Crystal, System, Functional, Remark, "Shortest interfacial O-Si bond, adsorbate O to substrate Si [Å]"
"HCHO on clean NiSi(010) (Pnma setting, b the shortest axis)", "coverage 0.89 per nm², intact", vdW-DF2, "the thin slab distorts; the surface is metastable, as it has a lower form", 1.68